Computed values

With PBE, we obtain for HfZrSi2 (Pmc21) a cell parameter a of 3.797 Å, a b lattice parameter of 5.286 Å, a cell parameter along the c axis of 6.962 Å, a theoretical density of 7.745 g/cm³, a mean distance to the closest neighbouring atom of 2.601 Å and a minimum distance from Hf to its nearest neighbors of 2.728 Å.